DFT results

formula, symmetry, case, method, result
barium lanthanum fluoride BaLaF5, P21/c, -, r²SCAN, total magnetic moment per atom 0.00 μ_B/atom
La4Ga2Sn5, C2/m, -, r²SCAN, compression modulus 48 GPa
Ag2InBSe4, I-4, -, r2SCAN+rVV10, total magnetic moment per atom 0.00 μ_B/atom
CsZnScTe3, Cmcm, -, r2SCAN+rVV10, shear modulus 17 GPa; elastic modulus 41 GPa
lithium niobium nitride LiNbN2, Pnma, -, DD-r2SCANH with spin-orbit coupling, E_g^dir − E_g (DD-r2SCANH) 0.18 eV
InSiSb, Imm2, -, Boltzmann equation in r2SCAN+rVV10, coherence fraction κ_C/(κ_P + κ_C) at room temperature from r2SCAN BTE calculations 0.40 %; mean fractional phonon linewidth at room temperature from r²SCAN Boltzmann transport calculations 0.70 %
Ca2La2MgTi3O12, P1, -, "an optimally tuned hybrid (PBE-based, with a spin-orbit correction)", min. direct gap minus E_g (optimally tuned hybrid DFT) 0.00 eV
SrGa2Sb2O7, R32, -, "HSE06, of the electrons alone, at long wavelengths", double refraction 0.139; RI 1.803
marcasite-type NiSe2, Pnnm, "(010) surface, no spin", PBEsol, work function φ 5.02 eV
strontium dysprosium tantalum oxide Sr2DyTaO6, P21/c, -, r2SCANh, ε_inf 3.89; minimum optical phonon frequency at q = 0 83 cm-1; frequency of the highest optical mode at the Γ point (LO–TO splitting included) 817 cm-1
thallium chromium tin sulfide TlCrSnS4, Pm, -, HSE06, computed minimum direct band gap 2.07 eV
NaCl-type lanthanum monoselenide, -, -, PBEsol, resistivity of a square wire of width 8 nm at room temperature 29.4 μΩ cm